Calculations on Os on N's site in Nb4N3 in I4/mmm (the lowest of the inequivalent sites) with DFT-r2SCAN yield a QTAIM atomic charge q(Os) of -1.70 e, an Os site moment, m(Os) of 0 μB, a relaxation volume of 18.7 Å^3 and a shortest Os-Nb interatomic distance of 2.40 Å. With DFT-r2SCAN, we obtain for interstitial osmium diffusion in TiAlN₂ in I4₁/amd (ordered alloy) a Bader charge on Os at the saddle point of -0.36 e, a μ(Os) at the transition state of 0.02 μB, a saddle-point relaxation volume of 29.6 Å^3, a closest Os-N contact in the saddle-point configuration of 1.92 Å, a closest Os-Ti contact in the saddle-point configuration of 2.03 Å and a closest Os-Al contact in the saddle-point configuration of 2.20 Å. With DFT-r2SCAN, we obtain for osmium diffusion by exchange with a vacancy in IrAl in Pm-3m (replacing iridium, with an iridium-site vacancy as its partner) a Q_Bader(Os), lowest-energy state of -2.40 e, an Os magnetic moment in the lowest-energy configuration of 0 μB, a defect relaxation volume in the ground state of -6.3 Å^3, a closest Os-Al contact in the lowest-energy structure of 2.57 Å and a closest Os-Ir contact in the lowest-energy structure of 3.00 Å. Calculations on an added Os atom in VN in P-6m2 (in a V site, the original V pushed off it) with DFT-r2SCAN yield a QTAIM atomic charge q(Os) of 0.65 e, an Os site moment, m(Os) of 0 μB, a relaxation volume of 23.1 Å^3, a shortest Os-N interatomic distance of 1.96 Å and a shortest Os-V interatomic distance of 2.18 Å. With DFT-r2SCAN, we obtain for osmium diffusion by exchange with a vacancy in HfB₂ in P6/mmm (replacing hafnium, with a hafnium-site vacancy as its partner) a Q_Bader(Os), lowest-energy state of 0.17 e, an Os magnetic moment in the lowest-energy configuration of 0 μB, a defect relaxation volume in the ground state of -8.3 Å^3, a closest Os-B contact in the lowest-energy structure of 2.41 Å and a closest Os-Hf contact in the lowest-energy structure of 3.06 Å. With DFT-r2SCAN, we obtain for osmium diffusion by exchange with a vacancy in NbAl₃ in I4/mmm (replacing aluminum, with an aluminum-site vacancy as its partner) a Q_Bader(Os), lowest-energy state of -3.17 e, an Os magnetic moment in the lowest-energy configuration of 0 μB, a defect relaxation volume in the ground state of -2.6 Å^3, a closest Os-Nb contact in the lowest-energy structure of 2.62 Å and a closest Os-Al contact in the lowest-energy structure of 2.65 Å.